With ωB97M-V/SMD//B3LYP-D4, we obtain for the first transition state in the aqueous cleavage of the Si-N bond of Si(NH2)2F-NHSiH3 (a cluster model of silicon nitride) by water (1 further explicit water, in pure water, associative path; at this point: Si-O forms and 2 H transfers) a Wiberg bond index of the Si–N bond to the leaving group of 0.78, an IAO charge on the central Si atom of 1.82 e, a partial charge on the leaving nitrogen from intrinsic atomic orbital analysis of -1.19 e and a WBI(Si–O, forming) of 0.33.